Computed values

PET-OMat-S (machine-learned potential) gives Co2TaSi2 [I4/mmm] (+1.2% biaxial strain in the (100) plane) an energy relative to the unstrained cell of 3.281 meV/atom and a mean in-plane stress, positive in tension of 3.509 GPa.

r2SCAN gives B19 VPt [Pmma] (+2.4% uniaxial strain along [100]) (remark: doubtful) an energy relative to the unstrained cell of 8.910 meV/atom.